Formula & Space group & Method & Result \\
\hline
Cd$_{4}$ZnS$_{5}$ & R3m & r2SCAN+rVV10 & calculated energy band gap 1.58 eV \\
K$_{2}$PtTe$_{2}$ & Cmc2$_{1}$ & r2SCAN+rVV10, harmonic & ω$_{min}$ at cell-doubling q-points (r2SCAN, negative if imaginary) 9 cm-1; ω$_{max}$(Γ) (r2SCAN, no LO-TO splitting) 183 cm-1; lowest optical phonon frequency ω$_{opt}$(Γ) in r2SCAN (< 0 if imaginary) 13 cm-1; mean phonon wavenumber at the r²SCAN level 108 cm-1; ZPVE (r²SCAN) 20.0 meV atom⁻¹; ω$_{upper}$/ω$_{lower}$ of the lowest phonon gap (r2SCAN, 1 if none) 1 \\